compound & case & functional & remark & result \\
\hline
a single Mg adatom on bare AlN(10-10) & - & DFT-PBEsol & the same calculation in r2SCAN+rVV10 missed its lab check on barriers & hopping diffusion barrier in the easiest direction 0.122 eV; hopping diffusion barrier in the second easiest direction 0.867 eV \\
the reaction AlH3(N(CH3)3)* → AlH2(N(CH3)3)* + H* on Al-terminated γ-TiAl(110) precovered with 6.6 I per nm² & 1.37 nm² cell & RPBE//rev-vdW-DF2 & the surface itself rearranges; the layer rearranges into a higher form than its reference, and a lower one may exist; may include a further rebuilding of the surface; no saddle was found on the path; it binds differently on the clean surface; the top lies below the separated reactants or products & energy of the proposed path's top less that on the clean surface, both relative to the gas 1.20 eV \\